First-principles data

Silicon replacing arsenic (SiAs) in Ga₆N₂P₃As in #156 (1 in 4) was studied in r²SCAN+rVV10 (remark: doubtful: the moment doesn't fit the electron count, so bands are partly filled on this k-mesh), where its net spin moment of the cell equals 0.556 μB and its largest spin moment on one atom equals 0.104 μB.
Within r²SCAN, ordered AlP₀.₅As₀.₅ in #2 is found to have a density of states within about 0.4 eV of the Fermi level of 0.167 states/eV per atom.